First-principles data

ScCoNiSi2 [I-4m2] | r2SCAN | electric field gradient (EFG) Vzz at silicon nuclei: 1.08 ×10²¹ V/m² | ηQ(Si): 0.56
LaNi3AuGa [P2/m] | r2SCAN | electric field gradient (EFG) Vzz at lanthanum nuclei: 11.7 ×10²¹ V/m² | ηQ(La): 0.42 | magnitude of the La quadrupole coupling constant: 58.4 MHz | highest La NQR frequency: 12.3 MHz | electric field gradient (EFG) Vzz at gallium nuclei: 8.14 ×10²¹ V/m² | ηQ(Ga): 0.31
Zr3MnNi8 [R3m] | r2SCAN | electric field gradient (EFG) Vzz at manganese nuclei: -0.70 ×10²¹ V/m² | ηQ(Mn): 0.00 | magnitude of the Mn quadrupole coupling constant: 5.56 MHz | highest Mn NQR frequency: 1.67 MHz
EuMgH4 [Cmc21] | r2SCAN | electric field gradient (EFG) Vzz at europium nuclei: 12.5 ×10²¹ V/m² | ηQ(Eu): 0.32 | magnitude of the Eu quadrupole coupling constant: 274 MHz | highest Eu NQR frequency: 80.6 MHz | electric field gradient (EFG) Vzz at magnesium nuclei: -0.91 ×10²¹ V/m² | ηQ(Mg): 0.69
C12H16MoO7P [P-1] | r2SCAN+rVV10 | electric field gradient (EFG) Vzz at molybdenum nuclei: -10.3 ×10²¹ V/m² | ηQ(Mo): 0.72 | magnitude of the Mo quadrupole coupling constant: 5.50 MHz | highest Mo NQR frequency: 1.52 MHz | electric field gradient (EFG) Vzz at phosphorus nuclei: -10.7 ×10²¹ V/m² | ηQ(P): 0.11
Ag3CuSe2 [I4_132] | r2SCAN | electric field gradient (EFG) Vzz at silver nuclei: 3.75 ×10²¹ V/m² | ηQ(Ag): 0.74 | electric field gradient (EFG) Vzz at copper nuclei: -6.96 ×10²¹ V/m² | ηQ(Cu): 0.00 | magnitude of the Cu quadrupole coupling constant: 37.0 MHz | highest Cu NQR frequency: 18.5 MHz
Ag(BF4)2 [C2/m] | r2SCAN+rVV10 | electric field gradient (EFG) Vzz at silver nuclei: 22.3 ×10²¹ V/m² | ηQ(Ag): 0.58 | electric field gradient (EFG) Vzz at boron nuclei: 0.79 ×10²¹ V/m² | ηQ(B): 0.70 | magnitude of the B quadrupole coupling constant: 0.778 MHz | highest B NQR frequency: 0.420 MHz
ScMgAu2Al2 [P-3m1] | r2SCAN | electric field gradient (EFG) Vzz at scandium nuclei: -0.49 ×10²¹ V/m² | ηQ(Sc): 0.00 | magnitude of the Sc quadrupole coupling constant: 2.61 MHz | highest Sc NQR frequency: 0.559 MHz | electric field gradient (EFG) Vzz at magnesium nuclei: -0.92 ×10²¹ V/m² | ηQ(Mg): 0.00
GeSiON2 [Cm] | r2SCAN | electric field gradient (EFG) Vzz at germanium nuclei: 1.85 ×10²¹ V/m² | ηQ(Ge): 0.72 | magnitude of the Ge quadrupole coupling constant: 8.77 MHz | highest Ge NQR frequency: 1.40 MHz | electric field gradient (EFG) Vzz at silicon nuclei: 0.77 ×10²¹ V/m² | ηQ(Si): 0.96
ScCu2As2 [P-3m1] | r2SCAN | electric field gradient (EFG) Vzz at scandium nuclei: 0.24 ×10²¹ V/m² | ηQ(Sc): 0.00 | magnitude of the Sc quadrupole coupling constant: 1.29 MHz | highest Sc NQR frequency: 0.277 MHz | electric field gradient (EFG) Vzz at copper nuclei: 0.67 ×10²¹ V/m² | ηQ(Cu): 0.00
Sr2AcPaO6 [P2_1/c] | r2SCAN | electric field gradient (EFG) Vzz at protactinium nuclei: 17.0 ×10²¹ V/m² | ηQ(Pa): 0.74
VSnSb [Fddd] | r2SCAN | electric field gradient (EFG) Vzz at vanadium nuclei: -2.91 ×10²¹ V/m² | ηQ(V): 0.05 | magnitude of the V quadrupole coupling constant: 3.66 MHz | highest V NQR frequency: 0.784 MHz | electric field gradient (EFG) Vzz at tin nuclei: -14.5 ×10²¹ V/m² | ηQ(Sn): 0.43
Sc3GaB4 [Pmmm] | r2SCAN | electric field gradient (EFG) Vzz at gallium nuclei: -2.13 ×10²¹ V/m² | ηQ(Ga): 0.35 | magnitude of the Ga quadrupole coupling constant: 8.80 MHz | highest Ga NQR frequency: 4.49 MHz
Ti5Bi4 [I4/m] | r2SCAN | electric field gradient (EFG) Vzz at bismuth nuclei: -26.7 ×10²¹ V/m² | ηQ(Bi): 0.36 | magnitude of the Bi quadrupole coupling constant: 273 MHz | highest Bi NQR frequency: 44.9 MHz
FeCuP [P4/nmm] | r2SCAN | electric field gradient (EFG) Vzz at iron nuclei: -0.66 ×10²¹ V/m² | ηQ(Fe): 0.43 | electric field gradient (EFG) Vzz at copper nuclei: -3.75 ×10²¹ V/m² | ηQ(Cu): 0.04 | magnitude of the Cu quadrupole coupling constant: 20.0 MHz | highest Cu NQR frequency: 9.98 MHz
MgInGa14 [Amm2] | r2SCAN | electric field gradient (EFG) Vzz at magnesium nuclei: 0.75 ×10²¹ V/m² | ηQ(Mg): 0.03 | magnitude of the Mg quadrupole coupling constant: 3.60 MHz | highest Mg NQR frequency: 1.08 MHz | electric field gradient (EFG) Vzz at indium nuclei: 2.63 ×10²¹ V/m² | ηQ(In): 0.28